First-principles data

- Sn2NbS6 (C2/m, No. 12), nanosheet, layer count 1: r2SCAN+rVV10 calculated E_g 0.0 eV
- Na3CrO4 (I-42m), (100) surface, 5.0 Å film: r2SCAN+rVV10 calculated E_g 0.6 eV
- LuIrSn (P-62m), (10-10) surface, 12.9 Å film: DFT-HSE06 calculated E_g 0.0 eV
- ordered Ta0.75Nb0.25Zn (I4mm, No. 107): HSE03 calculated E_g 0.0 eV
- TcSrO3, (110) surface slab, approximately 10 Å thick, indexed in the ordered unit cell, with S on the outermost O sites: DFT-HSE06 calculated E_g 1.3 eV
- Al3Ru5Ti2 (P2/m, No. 10), (110) facet, film thickness 5.5 Å: PBEsol+DMFT calculated E_g 0.0 eV
- In3NiMg3Ge2 (P-62m, No. 189), (10-10) facet, film thickness 6.3 Å: DFT (LDA) calculated E_g 0.0 eV
- Sn2SSe3 (P2/m), sheet, 2 layers: DFT-HSE06 calculated E_g 1.5 eV
- In4Ca2SrO9 (R32, No. 155): DFT-HSE06 calculated E_g 3.1 eV
- Cu2Ag3Au2 (Cmmm, No. 65), (100) facet, film thickness 10.2 Å: HSE03 calculated E_g 0.0 eV
- Ta2La2O5Se2 (I4/mmm, No. 139), (101) facet, film thickness 8.0 Å: DFT-r2SCAN (remark: doubtful: the gap is so narrow that the bands may be crossed or inverted) calculated E_g 0.1 eV
- NiNbTi (Ima2, No. 46), (010) facet, film thickness 6.1 Å: optB88-vdW calculated E_g 0.0 eV
- ordered TaW0.5Mo0.5 (P4/mmm, No. 123), (110) facet, film thickness 9.1 Å: DFT-r2SCAN calculated E_g 0.0 eV
- Zr2TiNb2N5 (I4mm), (110) surface, 4.4 Å film: HSE12s calculated E_g 0.0 eV
- CoCr3Te8 (C2/m, No. 12), nanosheet, 2 layers thick: HSE12s calculated E_g 0.0 eV
- GaTi2C (R-3m, No. 166): r2SCAN+SOC calculated E_g 0.0 eV